{"formula": "Zr4S4TeSe3", "case": "sheet", "xc": "revTPSS", "conduction band minimum below the vacuum level [eV]": 5.26}
{"formula": "RbC2N3", "case": "(100)-oriented slab, about 9 Å thick", "xc": "PBE0@PBE", "conduction band minimum below the vacuum level [eV]": 1.00}
{"formula": "hexagonal Na3Sb(0001) surface", "case": "14.3 Å film", "xc": "PBE+D3(BJ)", "conduction band minimum below the vacuum level [eV]": 2.26, "expt.": "Na3Sb (P63/mmc): electron affinity = 2.1 eV"}
{"formula": "ScInN2", "sg": "P4/mmm", "case": "(110) surface, 4.6 Å film", "xc": "PBEsol", "conduction band minimum below the vacuum level [eV]": 3.83}
{"formula": "TiSn2S6", "sg": "C2/m", "case": "nanosheet, 1 layer", "xc": "r2SCAN", "conduction band minimum below the vacuum level [eV]": 5.83}
{"formula": "BiSbS3", "sg": "R3m", "case": "nanosheet, 1 layer", "xc": "LDA", "remark": "doubtful", "conduction band minimum below the vacuum level [eV]": 5.44}
{"formula": "AlB2N3(010) surface", "sg": "Cm", "case": "4.0 Å film", "xc": "PBE", "conduction band minimum below the vacuum level [eV]": 4.18}
{"formula": "WTe2", "sg": "R3m", "case": "nanosheet, 3 layers", "xc": "PBE0@PBE", "remark": "doubtful", "conduction band minimum below the vacuum level [eV]": 3.18}
{"formula": "LaNbO4", "sg": "I41/a", "case": "(001) surface, 5.9 Å film", "xc": "PBEsol", "conduction band minimum below the vacuum level [eV]": 2.61}
{"formula": "zinc-blende HfC(110) surface", "sg": "F-43m", "case": "10.7 Å film", "xc": "PBE", "conduction band minimum below the vacuum level [eV]": 3.03}
{"formula": "15R-ZnS", "sg": "R3m", "case": "(11-20) surface, 5.7 Å film", "xc": "r2SCAN", "conduction band minimum below the vacuum level [eV]": 3.24, "expt.": "ZnS (zincblende, F-43m): electron affinity = 3.9 eV"}
{"formula": "HfSSe", "sg": "P3m1", "case": "sheet, 4 layers", "xc": "PBE+D3(BJ)", "conduction band minimum below the vacuum level [eV]": 5.10}
{"formula": "MgO(001) surface", "case": "4.2 Å film", "xc": "PBE", "conduction band minimum below the vacuum level [eV]": 1.98, "expt.": "MgO (Fm-3m): electron affinity = 1 eV"}
{"formula": "GaAl2P2As(010) surface", "sg": "Imm2", "case": "5.9 Å film", "xc": "HSE06@PBE", "conduction band minimum below the vacuum level [eV]": 4.80}
{"formula": "InGaAlP3(010) surface", "sg": "Cm", "case": "6.0 Å film", "xc": "HSE06@PBE", "conduction band minimum below the vacuum level [eV]": 4.57}
{"formula": "MgCdZnO3(11-20) surface", "sg": "P3m1", "case": "5.0 Å film", "xc": "HSE06@PBE", "conduction band minimum below the vacuum level [eV]": 3.95}
{"formula": "SrBiTe2F", "case": "nanosheet", "xc": "PBEsol", "remark": "doubtful: the k-mesh, or the interpolation on it, may be too coarse", "conduction band minimum below the vacuum level [eV]": 4.44}
{"formula": "Ga4AlP2As3", "sg": "R3m", "case": "(11-20) surface, 5.9 Å film", "xc": "r2SCAN", "conduction band minimum below the vacuum level [eV]": 4.93}
{"formula": "Ga2AlNP2", "case": "(010)-oriented slab, about 7 Å thick (on the ordered crystal's own axes), with Sb for the outermost P", "xc": "PBE", "conduction band minimum below the vacuum level [eV]": 3.62}
{"formula": "LiI", "case": "(001) film, about 15 Å thick", "xc": "HSE06@PBE", "conduction band minimum below the vacuum level [eV]": 1.36}
{"formula": "α-MgCl2", "sg": "R-3m", "case": "nanosheet, 2 layers", "xc": "PBE+D3(BJ)", "conduction band minimum below the vacuum level [eV]": 2.25}
{"formula": "wurtzite GaAs(11-20) surface", "case": "12.0 Å film", "xc": "PBEsol", "conduction band minimum below the vacuum level [eV]": 3.93, "expt.": "GaAs (F-43m): electron affinity = 4.07 eV (300 K)"}
{"formula": "Bi2Sb2Se3Te3", "case": "nanosheet", "xc": "PBEsol", "remark": "doubtful", "conduction band minimum below the vacuum level [eV]": 4.81}
{"formula": "Bi2InSbTe6", "case": "nanosheet", "xc": "PBE", "remark": "doubtful", "conduction band minimum below the vacuum level [eV]": 4.80}
{"formula": "WSe2", "case": "nanosheet", "xc": "LDA", "conduction band minimum below the vacuum level [eV]": 3.69}
{"formula": "TlPbI3(110) surface", "sg": "Cmcm", "case": "17.5 Å film", "xc": "r2SCAN+rVV10", "conduction band minimum below the vacuum level [eV]": 3.54}
{"formula": "Bi2Sb4Te6Se3", "case": "sheet", "xc": "r2SCAN", "conduction band minimum below the vacuum level [eV]": 4.52}
{"formula": "AlAs", "case": "(110) film, about 14 Å thick", "xc": "PBE", "conduction band minimum below the vacuum level [eV]": 4.37}
{"formula": "InGaAs2", "sg": "P3m1", "case": "(11-20) surface, 6.2 Å film", "xc": "PBEsol", "conduction band minimum below the vacuum level [eV]": 4.45}
{"formula": "ordered In0.5Ga0.5Se", "case": "nanosheet", "xc": "PBEsol", "remark": "doubtful", "conduction band minimum below the vacuum level [eV]": 4.44}
{"formula": "Sb2SeTe2", "sg": "Pm", "case": "nanosheet, 1 layer", "xc": "PBE+D3(BJ)", "remark": "doubtful", "conduction band minimum below the vacuum level [eV]": 4.41}
{"formula": "orthorhombic MgGeN2(100) surface", "sg": "Pna21", "case": "5.6 Å film", "xc": "HSE06@PBE", "conduction band minimum below the vacuum level [eV]": 3.20}